{"formula": "gaseous SbI2", "case": "name: antimony diiodide", "xc": "binary-encounter-Bethe (BEB) theory on G0W0 levels//ωB97X-D3(BJ)", "remark": "not checked against measurements", "electron-impact ionization rate coefficient (Maxwellian electrons, kT = 2 eV) [m³/s]": 1.2e-15, "electron-impact ionization rate coefficient (Maxwellian electrons, kT = 3 eV) [m³/s]": 7.8e-15, "electron-impact ionization rate coefficient (Maxwellian electrons, kT = 5 eV) [m³/s]": 4e-14, "electron-impact ionization rate coefficient (Maxwellian electrons, kT = 10 eV) [m³/s]": 1.6e-13}
{"formula": "gaseous MoO(acac)2", "case": "name: bis(acetylacetonato)oxomolybdenum", "xc": "binary-encounter-Bethe (BEB) theory on G0W0 levels//ωB97X-D3(BJ)", "remark": "not checked against measurements", "electron-impact ionization rate coefficient (Maxwellian electrons, kT = 2 eV) [m³/s]": 2e-15, "electron-impact ionization rate coefficient (Maxwellian electrons, kT = 3 eV) [m³/s]": 1.1e-14, "electron-impact ionization rate coefficient (Maxwellian electrons, kT = 5 eV) [m³/s]": 5.7e-14, "electron-impact ionization rate coefficient (Maxwellian electrons, kT = 10 eV) [m³/s]": 2.7e-13}
{"formula": "gaseous W(CO)4", "case": "name: tetracarbonyltungsten", "xc": "binary-encounter-Bethe (BEB) theory on G0W0 levels//ωB97X-D3(BJ)", "remark": "not checked against measurements", "electron-impact ionization rate coefficient (Maxwellian electrons, kT = 2 eV) [m³/s]": 1e-15, "electron-impact ionization rate coefficient (Maxwellian electrons, kT = 3 eV) [m³/s]": 5.8e-15, "electron-impact ionization rate coefficient (Maxwellian electrons, kT = 5 eV) [m³/s]": 2.9e-14, "electron-impact ionization rate coefficient (Maxwellian electrons, kT = 10 eV) [m³/s]": 1.3e-13}
{"formula": "gaseous ZrMe3", "case": "name: trimethylzirconium", "xc": "binary-encounter-Bethe (BEB) theory on G0W0 levels//ωB97X-D3(BJ)", "remark": "not checked against measurements", "electron-impact ionization rate coefficient (Maxwellian electrons, kT = 2 eV) [m³/s]": 1.2e-15, "electron-impact ionization rate coefficient (Maxwellian electrons, kT = 3 eV) [m³/s]": 6.7e-15, "electron-impact ionization rate coefficient (Maxwellian electrons, kT = 5 eV) [m³/s]": 3.3e-14, "electron-impact ionization rate coefficient (Maxwellian electrons, kT = 10 eV) [m³/s]": 1.4e-13}
{"formula": "gaseous SnCl4(thf)", "case": "name: tetrachloro(tetrahydrofuran)tin", "xc": "binary-encounter-Bethe (BEB) theory on G0W0 levels//ωB97X-D3(BJ)", "remark": "not checked against measurements", "electron-impact ionization rate coefficient (Maxwellian electrons, kT = 2 eV) [m³/s]": 4.9e-16, "electron-impact ionization rate coefficient (Maxwellian electrons, kT = 3 eV) [m³/s]": 4.9e-15, "electron-impact ionization rate coefficient (Maxwellian electrons, kT = 5 eV) [m³/s]": 3.6e-14, "electron-impact ionization rate coefficient (Maxwellian electrons, kT = 10 eV) [m³/s]": 2e-13}
{"formula": "gaseous ScCl2(OMe)", "case": "name: dichloro(methoxo)scandium", "xc": "binary-encounter-Bethe (BEB) theory on G0W0 levels//ωB97X-D3(BJ)", "remark": "not checked against measurements", "electron-impact ionization rate coefficient (Maxwellian electrons, kT = 2 eV) [m³/s]": 3e-16, "electron-impact ionization rate coefficient (Maxwellian electrons, kT = 3 eV) [m³/s]": 2.9e-15, "electron-impact ionization rate coefficient (Maxwellian electrons, kT = 5 eV) [m³/s]": 2e-14, "electron-impact ionization rate coefficient (Maxwellian electrons, kT = 10 eV) [m³/s]": 1.1e-13}
{"formula": "gaseous Re(OMe)", "case": "name: methoxorhenium", "xc": "binary-encounter-Bethe (BEB) theory on G0W0 levels//ωB97X-D3(BJ)", "remark": "not checked against measurements", "electron-impact ionization rate coefficient (Maxwellian electrons, kT = 2 eV) [m³/s]": 1.2e-15, "electron-impact ionization rate coefficient (Maxwellian electrons, kT = 3 eV) [m³/s]": 6.1e-15, "electron-impact ionization rate coefficient (Maxwellian electrons, kT = 5 eV) [m³/s]": 2.7e-14, "electron-impact ionization rate coefficient (Maxwellian electrons, kT = 10 eV) [m³/s]": 1.1e-13}
{"formula": "gaseous Zn(OMe)", "case": "name: methoxozinc", "xc": "binary-encounter-Bethe (BEB) theory on G0W0 levels//ωB97X-D3(BJ)", "remark": "not checked against measurements", "electron-impact ionization rate coefficient (Maxwellian electrons, kT = 2 eV) [m³/s]": 3.4e-16, "electron-impact ionization rate coefficient (Maxwellian electrons, kT = 3 eV) [m³/s]": 2.2e-15, "electron-impact ionization rate coefficient (Maxwellian electrons, kT = 5 eV) [m³/s]": 1.2e-14, "electron-impact ionization rate coefficient (Maxwellian electrons, kT = 10 eV) [m³/s]": 5.8e-14}
{"formula": "gaseous ScO(OH)", "case": "name: hydroxooxoscandium", "xc": "binary-encounter-Bethe (BEB) theory on G0W0 levels//ωB97X-D3(BJ)", "remark": "not checked against measurements", "electron-impact ionization rate coefficient (Maxwellian electrons, kT = 2 eV) [m³/s]": 3.4e-16, "electron-impact ionization rate coefficient (Maxwellian electrons, kT = 3 eV) [m³/s]": 2.5e-15, "electron-impact ionization rate coefficient (Maxwellian electrons, kT = 5 eV) [m³/s]": 1.4e-14, "electron-impact ionization rate coefficient (Maxwellian electrons, kT = 10 eV) [m³/s]": 6.4e-14}
{"formula": "gaseous Ti(MeCp)H3", "case": "name: trihydrido(methylcyclopentadienyl)titanium", "xc": "binary-encounter-Bethe (BEB) theory on G0W0 levels//ωB97X-D3(BJ)", "remark": "not checked against measurements", "electron-impact ionization rate coefficient (Maxwellian electrons, kT = 2 eV) [m³/s]": 6.5e-16, "electron-impact ionization rate coefficient (Maxwellian electrons, kT = 3 eV) [m³/s]": 4.9e-15, "electron-impact ionization rate coefficient (Maxwellian electrons, kT = 5 eV) [m³/s]": 3e-14, "electron-impact ionization rate coefficient (Maxwellian electrons, kT = 10 eV) [m³/s]": 1.5e-13}
{"formula": "gaseous Rh(acac)(C4H6)", "case": "name: (acetylacetonato)(butadiene)rhodium", "xc": "binary-encounter-Bethe (BEB) theory on G0W0 levels//ωB97X-D3(BJ)", "remark": "not checked against measurements", "electron-impact ionization rate coefficient (Maxwellian electrons, kT = 2 eV) [m³/s]": 1.6e-15, "electron-impact ionization rate coefficient (Maxwellian electrons, kT = 3 eV) [m³/s]": 1e-14, "electron-impact ionization rate coefficient (Maxwellian electrons, kT = 5 eV) [m³/s]": 5.4e-14, "electron-impact ionization rate coefficient (Maxwellian electrons, kT = 10 eV) [m³/s]": 2.5e-13}
{"formula": "gaseous RhFCl2", "case": "name: dichlorofluororhodium", "xc": "binary-encounter-Bethe (BEB) theory on G0W0 levels//ωB97X-D3(BJ)", "remark": "not checked against measurements", "electron-impact ionization rate coefficient (Maxwellian electrons, kT = 2 eV) [m³/s]": 2e-16, "electron-impact ionization rate coefficient (Maxwellian electrons, kT = 3 eV) [m³/s]": 2e-15, "electron-impact ionization rate coefficient (Maxwellian electrons, kT = 5 eV) [m³/s]": 1.5e-14, "electron-impact ionization rate coefficient (Maxwellian electrons, kT = 10 eV) [m³/s]": 8.3e-14}
{"formula": "gaseous Si(NMe2)2(OMe)", "case": "name: bis(dimethylamido)(methoxo)silicon", "xc": "binary-encounter-Bethe (BEB) theory on G0W0 levels//ωB97X-D3(BJ)", "remark": "not checked against measurements", "electron-impact ionization rate coefficient (Maxwellian electrons, kT = 2 eV) [m³/s]": 1e-15, "electron-impact ionization rate coefficient (Maxwellian electrons, kT = 3 eV) [m³/s]": 6.5e-15, "electron-impact ionization rate coefficient (Maxwellian electrons, kT = 5 eV) [m³/s]": 3.7e-14, "electron-impact ionization rate coefficient (Maxwellian electrons, kT = 10 eV) [m³/s]": 1.8e-13}
{"formula": "gaseous BMe(OMe)2", "case": "name: dimethoxy(methyl)borane", "xc": "binary-encounter-Bethe (BEB) theory on G0W0 levels//ωB97X-D3(BJ)", "remark": "not checked against measurements", "electron-impact ionization rate coefficient (Maxwellian electrons, kT = 2 eV) [m³/s]": 1.8e-16, "electron-impact ionization rate coefficient (Maxwellian electrons, kT = 3 eV) [m³/s]": 1.8e-15, "electron-impact ionization rate coefficient (Maxwellian electrons, kT = 5 eV) [m³/s]": 1.5e-14, "electron-impact ionization rate coefficient (Maxwellian electrons, kT = 10 eV) [m³/s]": 8.7e-14}
{"formula": "gaseous CF3OCF=CF2", "case": "name: perfluoro(methyl vinyl ether)", "xc": "binary-encounter-Bethe (BEB) theory on G0W0 levels//ωB97X-D3(BJ)", "remark": "not checked against measurements", "electron-impact ionization rate coefficient (Maxwellian electrons, kT = 2 eV) [m³/s]": 6.4e-17, "electron-impact ionization rate coefficient (Maxwellian electrons, kT = 3 eV) [m³/s]": 7e-16, "electron-impact ionization rate coefficient (Maxwellian electrons, kT = 5 eV) [m³/s]": 6.6e-15, "electron-impact ionization rate coefficient (Maxwellian electrons, kT = 10 eV) [m³/s]": 5.1e-14}
{"formula": "gaseous IrO2Br", "case": "name: bromodioxoiridium", "xc": "binary-encounter-Bethe (BEB) theory on G0W0 levels//ωB97X-D3(BJ)", "remark": "not checked against measurements", "electron-impact ionization rate coefficient (Maxwellian electrons, kT = 2 eV) [m³/s]": 2.3e-16, "electron-impact ionization rate coefficient (Maxwellian electrons, kT = 3 eV) [m³/s]": 2.1e-15, "electron-impact ionization rate coefficient (Maxwellian electrons, kT = 5 eV) [m³/s]": 1.5e-14, "electron-impact ionization rate coefficient (Maxwellian electrons, kT = 10 eV) [m³/s]": 7.9e-14}